First-principles data

PET-OMat-S (machine-learned potential) predicts that B4N2PAs (space group No. 156) (under 6 GPa) has a lowest zone-center optical phonon frequency (negative if imaginary) of 129.8 cm⁻¹. DFT-PBEsol gives HfNi5 (space group No. 65) (+1.5% biaxial strain parallel to (100)) a lowest zone-center optical phonon frequency (negative if imaginary) of 130.3 cm⁻¹. DFT (r2SCAN) predicts that cubic double perovskite Ba2ZnWO6 has a lowest zone-center optical phonon frequency (negative if imaginary) of 120.3 cm⁻¹. DFT-PBEsol predicts that BeHg3Te4 (space group No. 115) has a lowest zone-center optical phonon frequency (negative if imaginary) of 17.77 cm⁻¹. MACE-MPA-0 (machine-learned potential) predicts that Pb2In2O5 (space group P4/mmm) has a lowest zone-center optical phonon frequency (negative if imaginary) of -174.0 cm⁻¹. PET-MAD-S 1.6 (machine-learned potential) predicts that Ga2B4As3Sb3 (space group P3m1) has a lowest zone-center optical phonon frequency (negative if imaginary) of 49.53 cm⁻¹. DFT (r2SCAN) predicts that MgCdZnTe3 (space group No. 44) has a lowest zone-center optical phonon frequency (negative if imaginary) of 38.74 cm⁻¹, a κ_l,avg (300 K) of 5.827 W/(m·K) and an isotropic average of the lattice thermal conductivity tensor at 300 K in the absence of isotopic disorder of 5.992 W/(m·K). DFT (r2SCAN) gives HgZn4Se4Te (space group No. 44) a lowest zone-center optical phonon frequency (negative if imaginary) of 24.79 cm⁻¹. DFT-PBEsol gives Hf2Mo (space group No. 63) (uniaxially strained by +1% along [010]) a lowest zone-center optical phonon frequency (negative if imaginary) of 72.55 cm⁻¹. DFT-PBEsol gives La10PN (space group No. 10) a lowest zone-center optical phonon frequency (negative if imaginary) of 15.94 cm⁻¹. DFT-PBEsol predicts that CoNiGeSi3 (space group No. 160) has a lowest zone-center optical phonon frequency (negative if imaginary) of 101.4 cm⁻¹. r²SCAN+rVV10 gives Hf2TaSe2Te4 (space group No. 156) a lowest zone-center optical phonon frequency (negative if imaginary) of 18.15 cm⁻¹. DFT-PBEsol predicts that YAu2Si2 (space group I4/mmm) has a lowest zone-center optical phonon frequency (negative if imaginary) of 54.34 cm⁻¹. hybrid DFT (HSE06) predicts that BaCaZn2Ge2 (space group No. 164) has a lowest zone-center optical phonon frequency (negative if imaginary) of 68.10 cm⁻¹. AM05 predicts that Ca2ScTaO6 (space group No. 87) has a lowest zone-center optical phonon frequency (negative if imaginary) of -138.9 cm⁻¹. DFT-PBEsol predicts that NaTbO2 (space group I41/amd) (+0.5% biaxial strain in the (001) plane) has a lowest zone-center optical phonon frequency (negative if imaginary) of 83.38 cm⁻¹.